Calculated properties

[vdW-DF-cx] ZrSi5Ge6 (Cm): formation energy = 0.09 eV/atom
[PBEsol] TaWRe (Amm2): formation energy = -0.14 eV/atom